HSE gives an added F atom (bonded to 3 In at 2.20 to 2.27 Å; 6.8 Å into the amorphous In3GaZn2O8 from the interface) at an O vacancy with added 2 F (charge 0; 6.6 Å into the amorphous In3GaZn2O8 from the interface) in a stack of all-amorphous Al2O3-on-In3GaZn2O8 stack (remark: one small model of the interface; includes a wider rearrangement of the stack) a ground-state intrinsic atomic orbital charge q_IAO of F of -0.50 e. HSE gives an added F atom (bonded to 1 Si at 1.61 Å; 0.3 Å into the Si from the interface) at an O vacancy with added 2 F (charge 0; 0.4 Å into the amorphous SiO2 from the interface) in a stack of SiO2/Si(001) (model 2) (remark: one small model of the interface) a ground-state intrinsic atomic orbital charge q_IAO of F of -0.53 e. HSE gives an added F atom (bonded to 1 Si at 1.58 Å; 2.9 Å into the amorphous Si4O5N2 from the interface) at a Si dangling bond (backed by two N and one O) with added F (charge 0; 2.4 Å into the amorphous Si4O5N2 from the interface) in a stack of Si4O5N2 on Si(001) (remark: one small model of the interface) a ground-state intrinsic atomic orbital charge q_IAO of F of -0.53 e.